First-principles data

## Zr₄Pd₄Cu₄Ga₂AlIn (space group I4̄2m)
BEEF-vdW results
remark: doubtful: it includes the strain energy of another functional's geometry
formation enthalpy: -0.50 eV per atom

## ordered Sc₂Te₁.₅Se₁.₅ (space group C2)
HSE06 hybrid DFT results
formation enthalpy: -1.64 eV per atom

## Si₄CGe₃ (space group Cm)
HSE06 hybrid DFT results
formation enthalpy: 0.26 eV per atom

## Ta₅CN₄ (space group P6̄m2)
r2SCAN+SOC results
formation enthalpy: -1.14 eV per atom